DFT results

TiAl (titanium aluminide) (P4/mmm) (L1_0 structure, deformed only along the normal to (100), lattice in the plane held) was studied in r²SCAN (remark: run without spin, though a magnetic state lies lower at the highest stress), where its bond length d of the most stretched Ti–Ti pair at a tensile strain of 15% equals 3.029 Å and its bond length d of the most stretched Ti–Ti pair at a tensile strain of 18% equals 3.074 Å.